Calculated properties

crystal  case  method  ⟨r(Ag–N_ring)⟩ [Å]  count of donated hydrogen bonds to outer-sphere water  number of H-bonds accepted from outer-shell waters
Ag(CH2N5)2⁻ (aq)  linear, singlet, ligand bound by 2 ring N; ligand, in any protonation state: 5-aminotetrazolate  B3LYP-D4/C-PCM with 12 explicit outer waters  2.093  2  8